Calculated properties

Calculations on SnCd2Ag2Au4 in C2/m with BEEF-vdW yield an E_f of -0.1 eV per atom.
With HISS, we obtain for the (010) FeMnB2 surface in Amm2 (8.7 Å thick film) a workfunction of 4.1 eV.